* a-InGaZnO₄ obtained at a quenching rate of 3 K ps⁻¹, In atom (bonded to 6 O; 2.66 Å from the defect) at interstitial H (charge +1; as a hydroxyl; nearest metals Zn at 2.4 Å, In at 2.6 Å, In at 2.7 Å, In at 2.8 Å and In at 2.8 Å): r²SCAN (remark: such values missed their lab check, which had only other elements; a learned potential made the glass) ¹¹⁵In C_Q -178 MHz, EFG tensor asymmetry 0.23